At the level of a mean-field microkinetic model on r²SCAN+rVV10//rev-vdW-DF2 (worse than guessing on published processes), AB-type thermal ALD of MoSi$_2$ on silicon-terminated hexagonal MoSi$_2$(10$\bar{1}$1) (A = MoO$_2$Br$_2$, B = SiH$_2$I$_2$) (doses: 10 Pa for 2 s then 100 Pa for 10 s, with 5 s purges) (remark: this model missed its lab check; some by-products' volatility is assumed; saturation is unsure, as dense layers rebuild the surface; no growth of MoSi2, with solid SiO2 favoured; that may be false, as this functional puts deposition too far uphill; not yet steady) shows a net per-cycle Mo growth at 400 °C of 0.00 atoms/nm² and a net per-cycle Si growth at 400 °C of 0.00 atoms/nm².
According to a mean-field microkinetic model on optB88-vdW//rev-vdW-DF2 (worse than guessing on published processes), thermal ALD of Mo on Mo(110) from Mo(C6H6)2, then N2O (doses: 10 Pa for 2 s then 100 Pa for 10 s, with 5 s purges) (remark: this model missed its lab check; the model has no sink for the precursor's carbon, so any that stays limits growth; saturation is unsure, as dense layers rebuild the surface; no growth of Mo, with solid MoO2 favoured; that may be false, as this functional puts deposition too far uphill; the precursor alone deposits more if its residues can form a compound; the lack of growth may be false, as a ligand can't leave in the model) has a net per-cycle Mo growth at 300 °C of 0.00 atoms/nm².